First-principles data

GeSi2O6 [C2], +1% biaxial strain in the (001) plane by DFT-r2SCAN => calculated bandgap energy 5.5 eV
Ca2Sb [I4/mmm] by revPBE+D3(BJ) => calculated bandgap energy 0.0 eV
Ga2NP [P3m1] by r²SCAN+D3(BJ)-ATM => calculated bandgap energy 0.0 eV
O6Pb2SnTi [Pmm2], +1.5% biaxial strain in the (001) plane, other dimensions held by DFT-HSE06 => calculated bandgap energy 3.2 eV
HfO8Zr3 [Cmmm] by GW (G0W0@PBE) => calculated bandgap energy 4.8 eV
HgS4Zn3 [P3m1] by DFT-r2SCAN => calculated bandgap energy 1.4 eV
GeHf2O8Si [I-4m2] by DFT-r2SCAN => calculated bandgap energy 5.6 eV
GaIn3SSe3 [P3m1], -0.8% biaxial strain in the (0001) plane by GW (G0W0@PBEsol) => calculated bandgap energy 1.2 eV
Cu3TaSe2S2 [Cmm2] by PBE0 => calculated bandgap energy 3.4 eV
AgBaNaSe4Sn [C2], at 2 GPa by PBEsol0 => calculated bandgap energy 2.2 eV
WSTe [P-6m2], +3.6% uniaxial strain along [11-20], other dimensions held by optB88-vdW => calculated bandgap energy 0.0 eV
Bi2MgO6Ti [R3] by HSEsol (remark: doubtful: the step to a band edge, which was taken from another method's bands, may not hold here) => calculated bandgap energy 3.8 eV
InN4Sc3 [Pmmm], +4.5% shear strain between [100] and [010] by PBEsol0 => calculated bandgap energy 2.3 eV
InN2Sc [R-3m], +2% biaxial strain in the (0001) plane by LAK => calculated bandgap energy 2.5 eV
MoSe8W3 [Pmm2], -3% uniaxial strain along [010] by HSE06@PBE => calculated bandgap energy 1.1 eV
Cr3MoO8 [P2/m], -2.4% uniaxial strain along [001], other dimensions held by DFT-PBEsol => calculated bandgap energy 0.0 eV
thortveitite-type magnesium pyroarsenate [C2/m] by DFT-PBEsol => calculated bandgap energy 3.2 eV
CdO4SnZn2 [Pm] by DFT-PBE => calculated bandgap energy 0.4 eV
Cd4SeTe3 [P3m1], +2% biaxial strain in the (0001) plane, other dimensions held by DFT-PBE => calculated bandgap energy 0.3 eV
CoPt3Si4 [P21/m] by DFT-PBE => calculated bandgap energy 0.0 eV
GaNPSb [Pm] by r²SCAN+D4 => calculated bandgap energy 0.0 eV
AlAsPSb [P3m1] by DFT-HSE06 => calculated bandgap energy 0.0 eV
cubic perovskite barium titanate by DFT-PBE => calculated bandgap energy 1.7 eV [experimental value: band gap 3.41 eV (thermal gap from high-temperature equilibrium conductivity (above 600 C), conductivity minimum vs PO2)]
AgTiAl2 [P-6m2] by AM05 => calculated bandgap energy 0.0 eV